Calculated properties

crystal	symmetry	system	theory	magnetic moment [μB/atom]	experiment
Ta2MoCo	Fm-3m	-	GGA-PBEsol	0.23	-
NiPt	R-3m	(11-20) surface, 9.3 Å film	GGA-PBEsol	0.55	-
VSnS4	P2/m	sheet, 2 layers	PBE+D3(BJ)	0.13	-
IrNi3 (11-20)	R-3m	5.2 Å film	GGA-PBE	0.55	-
Ta2TiVO8	Cm	-	GGA-PBEsol	0.21	-
MnP	Pnma	-	GGA-PBEsol	0.61	saturation moment per atom = 0.65 μB (saturation moment per Mn atom)
MnFePBr	Pmm2	-	rVV10	0.96	-
CrGeTe2 (100)	Pnnm	13.6 Å film	GGA-PBE	1.00	-